Computed values

GdZnGe (space group P63/mmc), (11-28) surface | r2SCAN meta-GGA | work function φ: 3.8 eV